Rb2IrCl6 [Fm-3m] | r²SCAN+rVV10 | total magnetic moment per atom: 0.1 Bohr magnetons per atom
Na2PbP4O12 [Cmme] | DFT-r2SCAN | total magnetic moment per atom: 0.0 Bohr magnetons per atom
KMg(CO3)(HCO3) [P1] | PBE0 | total magnetic moment per atom: 0.0 Bohr magnetons per atom
Ag2FeCl4 [I-42m] | r²SCAN+U (remark: the magnetic order is undecided) | total magnetic moment per atom: 0.6 Bohr magnetons per atom
BHfLuRu6 [F-43m] | DFT-r2SCAN | total magnetic moment per atom: 0.0 Bohr magnetons per atom
Ba3CuIrO6 [C2/c] | DFT-r2SCAN | total magnetic moment per atom: 0.0 Bohr magnetons per atom
NiSe2V [P2/c] | DFT-r2SCAN | total magnetic moment per atom: 0.0 Bohr magnetons per atom
CoKO2 [Pna21] | r²SCAN+U | total magnetic moment per atom: 0.0 Bohr magnetons per atom
AlCsTe4Zn2 [Cmc21] | DFT-r2SCAN | total magnetic moment per atom: 0.0 Bohr magnetons per atom
Lu3Ni3Ga8 [Immm] | DFT-r2SCAN | total magnetic moment per atom: 0.0 Bohr magnetons per atom
Al3InP4 [P-43m] | HSEsol | total magnetic moment per atom: 0.0 Bohr magnetons per atom
NiO4W [Cmcm] | r²SCAN+U | total magnetic moment per atom: 0.0 Bohr magnetons per atom